Compound & Method & Remark & Result \\
\hline
vacancy–hydrogen complex with two H in one V_O in low-density amorphous InGaZnO4 (4.75 g/cm³) & DFT-HSE06 & a learned potential made the glass; not checked against measurements; the RPA puts such levels lower in energy & standard deviation over sites of the transition level (+2/0) 0.17 eV; standard deviation over sites of the transition level (+2/0, after any downhill hop at each charge) 0.18 eV \\
an O vacancy in amorphous In-Y oxide (In:Y = 5:1) & DD-PBE0 & a learned potential made the glass; not checked against measurements; some of its traps are shallow in r2SCAN, and may ionise in a larger cell; leaves out sites that trap nothing; at some sites another trap is over 1 eV lower & standard deviation over sites of the transition level (+2/0) 0.44 eV; standard deviation over sites of the transition level (+2/0, after any downhill hop at each charge) 0.59 eV; standard deviation over sites of the transition level (+2/0, with both charges kept at one site) 0.54 eV \\
H_i in a-In-Hf-Zn-O (In:Hf:Zn = 3:1:2) & HISS & a learned potential made the glass; not checked against measurements & standard deviation over sites of the transition level (+1/-1, counting only the hydride at -1) 0.23 eV \\
O interstitial in amorphous Ga-Zn-O (Ga:Zn = 5:1) & DFT-r2SCAN & a learned potential made the glass; not checked against measurements, and a related check on crystals missed & standard deviation over sites of the transition level (0/-2) 0.17 eV; standard deviation over sites of the transition level above valence band (0/-2) 0.15 eV \\
H_i in a-In-Si-Zn-O (In:Si:Zn = 3:1:2) & DFT-r2SCAN & a learned potential made the glass; not checked against measurements; the RPA puts such levels lower in energy; some of its traps are shallow in r2SCAN, and may ionise in a larger cell & standard deviation over sites of the transition level (+1/-1) 0.26 eV; standard deviation over sites of the transition level (+1/-1, after any downhill hop at each charge) 0.25 eV \\
H interstitial in amorphous In-W-O (In:W = 14:1) & HISS & a learned potential made the glass; not checked against measurements; single trapped electrons weren't searched, and may be lower in hybrids & standard deviation over sites of the transition level (+1/-1, counting only the hydride at -1) 0.19 eV \\
H interstitial in amorphous In-Hf-O (In:Hf = 5:1) & DFT-r2SCAN & a learned potential made the glass; not checked against measurements; the RPA puts such levels lower in energy & standard deviation over sites of the transition level (+1/-1, counting only the hydride at -1) 0.18 eV \\
interstitial H in amorphous In-Sn-Zn oxide (In:Sn:Zn = 3:1:2) & DFT-HSE06 & a learned potential made the glass; not checked against measurements; the RPA puts such levels lower in energy & standard deviation over sites of the transition level (+1/-1, counting only the hydride at -1) 0.18 eV \\
O vacancy holding one H in amorphous In-Ta oxide (In:Ta = 5:1) & DFT-HSE06 & a learned potential made the glass; not checked against measurements; the RPA puts such levels lower in energy; single trapped electrons weren't searched, and may be lower in hybrids; at some sites another trap is over 1 eV lower & standard deviation over sites of the transition level (+1/-1) 0.15 eV; standard deviation over sites of the transition level (+1/-1, after any downhill hop at each charge) 0.27 eV \\
chlorine incorporated in place of oxygen in an amorphous In-Zn-O network (In-to-Zn ratio of 2 to 1) & HSE06 (relaxed in HSE06) & a learned potential made the glass; not checked against measurements; some sites trap no further electrons; some of its traps are shallow in r2SCAN, and may ionise in a larger cell & standard deviation over sites of the transition level (+1/-1) 0.38 eV \\
H interstitial in amorphous In-Ge-O (In:Ge = 5:1) & HSE06 (relaxed in HSE06) & a learned potential made the glass; not checked against measurements; the RPA puts such levels lower in energy & standard deviation over sites of the transition level (+1/-1, counting only the hydride at -1) 0.18 eV \\